Calculated properties

edgarbaileyite (Hg6O7Si2), fluorine-on-oxygen substitution (F_O), on the 8j site with fractional coordinates 0.19, 0.18, 0.26 by r2SCAN with HSE06 band edges => unpaired electrons (charge +1) 0.00, unpaired electrons (charge 0) 1, unpaired electrons (charge -1) 0.00
Be4CdTe5(100) surface [No. 119], outermost layer Be4CdTe5, subsurface Be4CdTe5 by r2SCAN+rVV10 => filled surface states above valence top 0.14 eV, empty surface states below conduction bottom 0.34 eV, tensile surface stress averaged over directions 0.4 N/m
GdO9Ta3(100) surface [No. 12], outermost layer 2 Ta, subsurface O by DFT-r2SCAN => outer atoms move out from slab middle (Ta) -0.20 Å
ordered Mg0.5Zn0.5Se [No. 26], zinc-on-selenium antisite (Zn_Se), 2b (0.5, 0.34, 0.87) by r2SCAN+rVV10 with HSE06 band edges (remark: further charges may be stable) => zero phonon line (electron capture at charge +2) 1.61 eV, relaxation energy (electron capture at charge +2) 0.70 eV, mean phonon energy (electron capture at charge +2) 17 meV, lower bound on the Huang Rhys factor (electron capture at charge +2) 41.2, classical barrier to nonradiative capture (electron capture at charge +2) 0.30 eV, emission peak if radiative (electron capture at charge +2) 0.91 eV
kagome Fe3Sn2(01-12) surface [No. 166], outermost layer Sn, subsurface 2 Fe by DFT-r2SCAN => work function 4.3 eV
beta-MoO4Zn(001) surface, outermost layer O, subsurface O and ZnMo, from the bulk band edges by DFT-r2SCAN => electron affinity 5.8 eV
MgNa2O8P2Sr(110) surface [No. 15], outermost layer O (out of NaPO2), subsurface O, NaPO, NaPO (out of NaPO2) and O by DFT-r2SCAN => outer atoms move out from slab middle (O) -0.36 Å
IrRhP [No. 225], chemically disordered alloy by DFT-r2SCAN => mixing energy -2.9 meV/atom, interaction parameter -0.017 eV per shared site, density 12.82 g/cm³, volume above Vegard's law 0.0 %